Calculated properties

crystal, symmetry, functional, remark, result
SrGe2, R-3m, MACE-MPA-0 (machine-learned potential), -, elastic tensor component C44 28.62 GPa; Poisson's ratio νH in the Hill approximation 0.247; polycrystalline P-wave velocity 4.231 km/s; polycrystalline transverse sound velocity 2.451 km/s; θD from the mean sound velocity 271.0 K
Sr4Zn, I4/mmm, PET-OMAD-S (machine-learned potential), -, elastic tensor component C44 11.85 GPa; Poisson's ratio νH in the Hill approximation 0.212; polycrystalline P-wave velocity 2.983 km/s; polycrystalline transverse sound velocity 1.803 km/s; θD from the mean sound velocity 170.9 K
PtPb2, Fm-3m, DFT-LDA, -, elastic tensor component C44 9.69 GPa; Poisson's ratio νH in the Hill approximation 0.418; polycrystalline P-wave velocity 2.864 km/s; polycrystalline transverse sound velocity 1.073 km/s; θD from the mean sound velocity 124.3 K
NbRhNi, I4mm, DFT (PBEsol), -, elastic tensor component C44 83.35 GPa; free-carrier plasma energy averaged over all directions 4.128 eV; basal-plane Drude plasma energy ħω_p 4.213 eV; c-axis Drude plasma frequency 3.953 eV; ρ0λ averaged over transport directions 13.55 10⁻¹⁶ Ω m²; resistivity–mean free path product in the basal plane 12.59 10⁻¹⁶ Ω m²
Mg4VO5, I4/m, PET-OMat-S (machine-learned potential), not the ground state, elastic tensor component C44 112.7 GPa; Poisson's ratio νH in the Hill approximation 0.194; polycrystalline P-wave velocity 8.677 km/s; polycrystalline transverse sound velocity 5.345 km/s; θD from the mean sound velocity 818.0 K
NiGa2Se4, P-42m, PET-OMat-S (machine-learned potential), -, elastic tensor component C44 18.34 GPa; Poisson's ratio νH in the Hill approximation 0.318; polycrystalline P-wave velocity 3.448 km/s; polycrystalline transverse sound velocity 1.783 km/s; θD from the mean sound velocity 206.2 K
TaVCr4Ga2, I4/mmm, MACE-MPA-0 (machine-learned potential), -, elastic tensor component C44 100.9 GPa; Poisson's ratio νH in the Hill approximation 0.279; polycrystalline P-wave velocity 5.826 km/s; polycrystalline transverse sound velocity 3.224 km/s; θD from the mean sound velocity 445.7 K
MgSc3Co2, P4/mmm, r2SCAN meta-GGA, -, elastic tensor component C44 59.05 GPa; largest local magnetic moment (spin contribution) 1.276 Bohr magnetons; Poisson's ratio νH in the Hill approximation 0.228; polycrystalline P-wave velocity 5.694 km/s; polycrystalline transverse sound velocity 3.379 km/s; θD from the mean sound velocity 422.5 K
VCoGe, F-43m, r2SCAN meta-GGA, -, elastic tensor component C44 104.0 GPa; Poisson's ratio νH in the Hill approximation 0.281; polycrystalline P-wave velocity 6.660 km/s; polycrystalline transverse sound velocity 3.674 km/s; θD from the mean sound velocity 510.3 K
In4PAsSb2, I-4, PET-MAD-S 1.6 (machine-learned potential), -, elastic tensor component C44 31.99 GPa; Poisson's ratio νH in the Hill approximation 0.300; estimated Vickers hardness (empirical correlation) 3.539 GPa; polycrystalline P-wave velocity 3.877 km/s; polycrystalline transverse sound velocity 2.071 km/s; θD from the mean sound velocity 219.9 K
NbNi6Ga, P4/mmm, MACE-MPA-0 (machine-learned potential), -, elastic tensor component C44 121.9 GPa; Poisson's ratio νH in the Hill approximation 0.291; polycrystalline P-wave velocity 6.024 km/s; polycrystalline transverse sound velocity 3.272 km/s; θD from the mean sound velocity 475.5 K
RbPtO6I, P312, MACE-MPA-0 (machine-learned potential), -, elastic tensor component C44 11.92 GPa; Poisson's ratio νH in the Hill approximation 0.302; polycrystalline P-wave velocity 3.647 km/s; polycrystalline transverse sound velocity 1.944 km/s; θD from the mean sound velocity 250.2 K
Ga3Al3P4As2, P3m1, PET-OMat-S (machine-learned potential), -, elastic tensor component C44 39.94 GPa; Poisson's ratio νH in the Hill approximation 0.244; estimated Vickers hardness (empirical correlation) 6.775 GPa; polycrystalline P-wave velocity 6.082 km/s; polycrystalline transverse sound velocity 3.538 km/s; θD from the mean sound velocity 418.5 K
RuCo2GeSi2, P4mm, PET-OMat-S (machine-learned potential), -, elastic tensor component C44 46.33 GPa; Poisson's ratio νH in the Hill approximation 0.379; polycrystalline P-wave velocity 5.456 km/s; polycrystalline transverse sound velocity 2.410 km/s; θD from the mean sound velocity 353.3 K
In5Al2As5Sb2, R3m, DFT (PBEsol), -, elastic tensor component C44 23.14 GPa; Poisson's ratio νH in the Hill approximation 0.295; estimated Vickers hardness (empirical correlation) 3.901 GPa; polycrystalline P-wave velocity 4.131 km/s; polycrystalline transverse sound velocity 2.227 km/s; θD from the mean sound velocity 242.7 K
Ga3Al3Sb5As, P3m1, PET-MAD-S 1.6 (machine-learned potential), -, elastic tensor component C44 25.56 GPa; Poisson's ratio νH in the Hill approximation 0.258; estimated Vickers hardness (empirical correlation) 4.670 GPa; polycrystalline P-wave velocity 4.446 km/s; polycrystalline transverse sound velocity 2.539 km/s; θD from the mean sound velocity 276.3 K
BeCd3SeTe3, R3m, SevenNet-0 (machine-learned potential), -, elastic tensor component C44 9.21 GPa; Poisson's ratio νH in the Hill approximation 0.406; polycrystalline P-wave velocity 3.069 km/s; polycrystalline transverse sound velocity 1.221 km/s; θD from the mean sound velocity 130.9 K
LiMg2AlO4, I-42m, MACE-MPA-0 (machine-learned potential), -, elastic tensor component C44 85.47 GPa; Poisson's ratio νH in the Hill approximation 0.287; polycrystalline P-wave velocity 7.978 km/s; polycrystalline transverse sound velocity 4.359 km/s; θD from the mean sound velocity 642.5 K
MgTaCu2, Fm-3m, DFT-LDA, -, elastic tensor component C44 100.5 GPa; Poisson's ratio νH in the Hill approximation 0.312; polycrystalline P-wave velocity 5.021 km/s; polycrystalline transverse sound velocity 2.625 km/s; θD from the mean sound velocity 363.3 K
TaZrS3Te, P3m1, rVV10, -, elastic tensor component C44 5.91 GPa; Poisson's ratio νH in the Hill approximation 0.309
BaZrP2, R-3m, PET-OMAD-S (machine-learned potential), -, elastic tensor component C44 59.94 GPa; Poisson's ratio νH in the Hill approximation 0.262; polycrystalline P-wave velocity 5.113 km/s; polycrystalline transverse sound velocity 2.903 km/s; θD from the mean sound velocity 332.7 K
AgCu2VSe4, P-42m, PET-OMAD-S (machine-learned potential), -, elastic tensor component C44 10.91 GPa; Poisson's ratio νH in the Hill approximation 0.286; polycrystalline P-wave velocity 3.147 km/s; polycrystalline transverse sound velocity 1.723 km/s; θD from the mean sound velocity 201.3 K
Ta2Mo3Ni, R-3m, MACE-MPA-0 (machine-learned potential), -, elastic tensor component C44 57.71 GPa; Poisson's ratio νH in the Hill approximation 0.367; polycrystalline P-wave velocity 5.249 km/s; polycrystalline transverse sound velocity 2.406 km/s; θD from the mean sound velocity 320.6 K
Ca2HgO3, R-3m, SevenNet-0 (machine-learned potential), -, elastic tensor component C44 1.91 GPa; Poisson's ratio νH in the Hill approximation 0.414
NaZnSb, P-6m2, DFT (PBEsol), -, elastic tensor component C44 1.42 GPa; Poisson's ratio νH in the Hill approximation 0.330
LaPdGe2Si, I4mm, MACE-MPA-0 (machine-learned potential), -, elastic tensor component C44 48.53 GPa; Poisson's ratio νH in the Hill approximation 0.316; polycrystalline P-wave velocity 4.511 km/s; polycrystalline transverse sound velocity 2.340 km/s; θD from the mean sound velocity 287.4 K
Ti2NbB2, P4/mbm, PET-MAD-S 1.6 (machine-learned potential), -, elastic tensor component C44 112.3 GPa; Poisson's ratio νH in the Hill approximation 0.280; polycrystalline P-wave velocity 7.168 km/s; polycrystalline transverse sound velocity 3.961 km/s; θD from the mean sound velocity 572.4 K
BeCu2GeSe4, I-42m, PET-OMAD-S (machine-learned potential), -, elastic tensor component C44 47.31 GPa; highest zone-center phonon frequency of the computed cell 501.5 cm^-1; Poisson's ratio νH in the Hill approximation 0.294; polycrystalline P-wave velocity 4.593 km/s; polycrystalline transverse sound velocity 2.480 km/s; θD from the mean sound velocity 303.9 K
BaCdS2, R-3m, PET-OMat-S (machine-learned potential), -, elastic tensor component C44 1.32 GPa; Poisson's ratio νH in the Hill approximation 0.417
Hg6S5Se, R3m, DFT (PBEsol), -, elastic tensor component C44 13.04 GPa; Poisson's ratio νH in the Hill approximation 0.379; polycrystalline P-wave velocity 3.199 km/s; polycrystalline transverse sound velocity 1.412 km/s; θD from the mean sound velocity 160.4 K
TiTaNb2, Fm-3m, DFT (PBEsol), -, elastic tensor component C44 23.12 GPa; Poisson's ratio νH in the Hill approximation 0.424; polycrystalline P-wave velocity 4.532 km/s; polycrystalline transverse sound velocity 1.644 km/s; θD from the mean sound velocity 215.3 K
Mg2AgInTe4, I-42m, PET-MAD-S 1.6+D3(BJ) (machine-learned potential), -, elastic tensor component C44 17.09 GPa; Poisson's ratio νH in the Hill approximation 0.370; polycrystalline P-wave velocity 3.331 km/s; polycrystalline transverse sound velocity 1.514 km/s; θD from the mean sound velocity 158.2 K